With r²SCAN, we obtain for a N interstitial defect next to a H interstitial defect (Nᵢ–Hᵢ) in monoclinic hafnium oxide (total spin moment of 1 μB in the +3 charge state and 0 μB in the +2 charge state, with a metastable structure in the +2 charge state) (remark: the pair isn't bound at some charges; the host also self-traps holes; such energies were too low in their lab check) an E_abs for hole photoemission to the valence band from q = +3 (vertical) of 2.98 eV.